First-principles data

atomic F adsorbed on Ru/Si-terminated CsCl-type RuSi(110) precovered with 14.4 Si per nm², supercell area of 0.97 nm² by rev-vdW-DF2 (remark: the surface itself rearranges) => shortest interfacial F–Si bond, adsorbate F to surface Si 1.63 Å
MoOF4 adsorbed on Mo(110) precovered with 10.7 Si per nm², 1.12 nm² cell by rev-vdW-DF2 => shortest interfacial F–Si bond, adsorbate F to surface Si 1.70 Å, longest Mo-F bond length in the adsorbate 2.23 Å, Mo-O bond length of the adsorbed species 1.67 Å
atomic F coadsorbed with a pre-existing Si adlayer (16.9 atoms nm⁻²) on Si-terminated tetragonal WSi2(112), supercell area of 1.24 nm² by rev-vdW-DF2 (remark: the surface itself rearranges; the layer rearranges into a lower form than its reference; the layer has a lower arrangement that the search missed) => shortest interfacial F–Si bond, adsorbate F to surface Si 1.63 Å